{"compound": "BaSrTl4Te4", "space_group": "P2/m, #10", "method": "LDA", "mean electron mass [electron masses]": 0.38}
{"compound": "C6H6S6", "space_group": "P21/c", "method": "r²SCAN", "mean electron mass [electron masses]": 1.58}